Computed values

At the HSE06 hybrid DFT level, a neutral C-on-N antisite (site 3 of 3) in Hf6CN5 in P2/m (24-atom cell) shows a DOS within ~0.4 eV of E_F of 0.189 states/eV per atom.
At the HSE06 hybrid DFT level, CrCoP2(010) surface in P21/m (6.1 Å slab) shows a net spin moment of 0.57 μB/atom.
At the HSE12s level, the (010) surface of AuZn5 in P21/m (16.0 Å film) (remark: doubtful: it includes the strain energy of another functional's geometry) shows an E_surf of 0.92 J/m2.
According to DFT (PBEsol), Nb2Te3(010) surface in C2/m (3.6 Å slab) has an E_surf of 0.83 J/m2.
According to HSE06 hybrid DFT, Hg_Na in NbNaO3 in R3c (1 in every 8 substituted) has a calculated widest band gap in the vicinity of the Fermi level of 2.638 eV, a calculated HOMO-LUMO gap of 1.190 eV, a total spin moment per cell of 1 μ_B and a largest atomic spin magnetic moment of 0.280 μ_B. As measured, undoped NbNaO3 (perovskite, Pbcm) has a band gap of 3.3 eV.
According to r2SCAN meta-GGA, Zn substituting for Al (site 2 of 7) in Hf5Al11 in P4mm (1 in 22) has a DOS within ~0.4 eV of E_F of 0.337 states/eV per atom.
At the DFT (PBEsol) level, CsNa2TaSe3S in Cm shows an electron effective mass m* of 0.97 m_e.
At the HSE06 hybrid DFT level, InZn2Ba4(0001) surface in R-3m (9.3 Å slab) shows a calculated energy gap of 0.00 eV.
At the optPBE-vdW level, Sc3YTe8 in C2 (remark: doubtful: it includes the strain energy of another functional's geometry) shows an E_f of -1.05 eV per atom.
At the r2SCAN+SOC level, Mg_In in SnInSb2 in R-3m (1 in every 7 substituted) shows a DOS within ~0.4 eV of E_F of 0.500 states/eV per atom.
At the EV93 level, FeLaF6(001) surface in Fm-3m (8.5 Å slab) shows an electron affinity of 5.44 eV.
At the r2SCAN+D3(BJ) level, a two-dimensional structure of ZnPbSeTe in P3m1 (layer count 3) shows an electron effective mass m* of 0.17 m_e.
According to DFT (PBEsol), Cu_Fe in Ir7Fe in I4/mmm (1 in every 4 substituted) has a DOS within ~0.4 eV of E_F of 0.976 states/eV per atom, a spin polarization near E_F of 3.37 %, a total spin moment per cell of 3.836 μ_B and a largest atomic spin magnetic moment of 2.781 μ_B.
According to HSEsol, ZnPt2Rh in I4/mmm has a DOS within ~0.2 eV of E_F of 0.382 states/eV per atom, a spin polarization near E_F of 33.52 % and a largest atomic spin magnetic moment of 1.001 μ_B.
At the BEEF-vdW level, Mo2Ru4CuAl in R-3m shows a DOS within ~0.2 eV of E_F of 0.291 states/eV per atom.
At the GFN1-xTB (tight binding) level, WMoS3Se in Imm2 (remark: doubtful: it relaxed to a cell whose proportions differ from the given one's by over 8%) shows a calculated widest band gap in the vicinity of the Fermi level of 0.739 eV and a calculated HOMO-LUMO gap of 0.739 eV.